Simulation summary

crystal & symmetry & method & wavenumber of the lowest-lying optical phonon at the Brillouin zone centre (negative if imaginary) [cm⁻¹] \\
\hline
Co$_{4}$PtPd$_{2}$Ni$_{3}$ & P4mm & PBEsol & 57.65 \\